Au2Cu (10-10) (P-62m, no. 189), 13.0 Å thin film; r2SCAN meta-GGA; average distance from each atom to its closest neighbor: 2.660 Å; film thickness t from the outermost nuclear positions: 11.18 Å; min. internuclear distance: 2.615 Å
Cu2CrSe4 (P-42m, no. 111), freestanding sheet, number of layers: 1; r2SCAN+rVV10; average distance from each atom to its closest neighbor: 2.290 Å; distance between the outermost atomic planes: 2.782 Å; unit cell dimension a: 5.383 Å
In5Sn (10-10) (R32, no. 155), 4.9 Å thin film; DFT (PBEsol); average distance from each atom to its closest neighbor: 3.045 Å; film thickness t from the outermost nuclear positions: 4.237 Å; min. internuclear distance: 2.989 Å
Sn2GeSiO8 (010) (Imm2, no. 44), 9.7 Å thin film; HSE06 hybrid DFT; average distance from each atom to its closest neighbor: 1.812 Å; film thickness t from the outermost nuclear positions: 9.218 Å; min. internuclear distance: 1.716 Å